Computed values

Formula & Space group & Theory & Result \\
\hline
Ca$_2$Au$_4$Al$_5$ & No. 69 & r2SCAN meta-GGA & imaginary part of the interband dielectric function at 3 eV 10; imaginary part of the interband dielectric function at 5 eV 4.8 \\
Hf3IrAl3Ge2 & P-62m & r2SCAN meta-GGA & imaginary part of the interband dielectric function at 0.5 eV 45; imaginary part of the interband dielectric function at 0.75 eV 39; imaginary part of the interband dielectric function at 1 eV 23; imaginary part of the interband dielectric function at 1.25 eV 16; imaginary part of the interband dielectric function at 1.5 eV 20; imaginary part of the interband dielectric function at 2 eV 26 \\
TiTeSe & C2/m & r²SCAN+rVV10 & imaginary part of the interband dielectric function at 3 eV 9.1; imaginary part of the interband dielectric function at 5 eV 5.7 \\
YHfCu$_4$ & No. 123 & r2SCAN meta-GGA & imaginary part of the interband dielectric function at 0.5 eV 27; imaginary part of the interband dielectric function at 0.75 eV 22; imaginary part of the interband dielectric function at 1 eV 24; imaginary part of the interband dielectric function at 1.25 eV 26; imaginary part of the interband dielectric function at 1.5 eV 19; imaginary part of the interband dielectric function at 2 eV 22 \\
Zr$_2$Mo & No. 227 & r2SCAN meta-GGA & imaginary part of the interband dielectric function at 3 eV 19; imaginary part of the interband dielectric function at 5 eV 9.8 \\
Ta$_2$NbPt$_3$ & No. 51 & r2SCAN meta-GGA & imaginary part of the interband dielectric function at 0.5 eV 77; imaginary part of the interband dielectric function at 0.75 eV 56; imaginary part of the interband dielectric function at 1 eV 43; imaginary part of the interband dielectric function at 1.25 eV 42; imaginary part of the interband dielectric function at 1.5 eV 36; imaginary part of the interband dielectric function at 2 eV 30 \\
NiPt & No. 129 & r2SCAN meta-GGA & imaginary part of the interband dielectric function at 3 eV 12; imaginary part of the interband dielectric function at 5 eV 5.2 \\
BaCa$_4$Zn$_2$ & No. 65 & r2SCAN meta-GGA & imaginary part of the interband dielectric function at 0.5 eV 66; imaginary part of the interband dielectric function at 0.75 eV 45; imaginary part of the interband dielectric function at 1 eV 32; imaginary part of the interband dielectric function at 1.25 eV 24; imaginary part of the interband dielectric function at 1.5 eV 14; imaginary part of the interband dielectric function at 2 eV 6.4 \\